First-principles data

r2SCAN predicts that AlN in P42/mnm (-1.5% uniaxial strain along [110]) has a lattice constant a of 5.247 Å, a lattice constant c of 3.111 Å, a density of 3.179 g/cm³, a mean distance to the nearest neighbour of 1.859 Å, a shortest distance from N to its first shell of neighbours of 1.854 Å and a longest distance from N to its first shell of neighbours of 1.905 Å. Measurements on unstrained AlN (phase not stated) find a density of 3.26 g/cm³ (298 K, hexagonal).

r2SCAN predicts that purple plague (AuAl2) (biaxially strained by -0.5% in the (111) plane) has a lattice constant a of 6.000 Å, a density of 7.716 g/cm³, a mean distance to the nearest neighbour of 2.596 Å, a shortest distance from Al to its first shell of neighbours of 2.596 Å, a longest distance from Al to its first shell of neighbours of 2.604 Å and a strain normal to the (111) plane of 0.490 %. Measurements on unstrained AuAl2 (cF12, Fm-3m) find a = 5.997 Å. Measurements on unstrained AuAl2 (fcc, Fm-3m) find a density of 7.71 g/cm³ (X-ray density from lattice constant).